Q: What does r2SCAN give for Li$_4$HgP$_2$ (R3m, No. 160)?
A: The calculated band gap is 0.54 eV.

Task: estimate the r2SCAN+U result for the lead cobalt tantalum oxide Pb₂CoTaO₆ (C2/m, No. 12).
Answer: volume 12.7 Å³/atom